compound, space group, system, functional, remark, surface energy σ [J m⁻²]
Co2Rh, Fd-3m, (331) surface, r2SCAN, -, 2.53
Sc3B4C, R-3m, (01-15) surface, r2SCAN, -, 2.25
MgCd2TeSe2 (001), I-4m2, -, r2SCAN+rVV10, -, 0.52
Fr4Sr3CaBi4 (101), Pm, -, r2SCAN+rVV10, -, 0.36
Fr4HgSb2 (10-11), R-3m, -, r2SCAN+rVV10, -, 0.20
TiMnGe (20-21), P-62m, spin polarisation off, PBEsol, -, 2.35
ScSiCN, P63mc, (20-21) surface, r2SCAN, may be polar, 2.19
TaReOsAl, F-43m, (100) surface, r2SCAN, -, 3.26